Calculations on La2Zn4InGa3 (space group P-4m2) with r²SCAN yield an interband part of Im ε(ω) at a photon energy of 0.5 eV of 38, an interband part of Im ε(ω) at a photon energy of 0.75 eV of 32, an interband part of Im ε(ω) at a photon energy of 1 eV of 30, an interband part of Im ε(ω) at a photon energy of 1.25 eV of 27, an interband part of Im ε(ω) at a photon energy of 1.5 eV of 23 and an interband part of Im ε(ω) at a photon energy of 2 eV of 25. Calculations on C<sub>3</sub>H<sub>9</sub>ClN<sub>4</sub>O<sub>7</sub> (space group P-1) with r²SCAN+rVV10 yield a V<sub>zz</sub>(Cl) of -1.11 ×10²¹ V/m², a Cl-site field-gradient asymmetry parameter of 0.80, a Cl quadrupolar coupling magnitude of 2.19 MHz and a highest zero-field quadrupole resonance frequency of the Cl nuclei of 1.20 MHz. With r²SCAN, we obtain for La<sub>2</sub>Ir<sub>2</sub>Ga (space group Immm) a shear modulus μ of 26.2 GPa, a tensile modulus of 72.8 GPa, a Poisson ratio of 0.39, a volumetric mass density of 10.9 g/cm³, a bulk modulus −V(∂P/∂V) of 107 GPa and a universal anisotropy factor A<sub>U</sub> of 1.1. With r²SCAN, we obtain for Rh<sub>4</sub>Sn<sub>3</sub>As (space group Pm) an avg. Im ε<sub>inter</sub> for λ from 800 to 2500 nm of 20.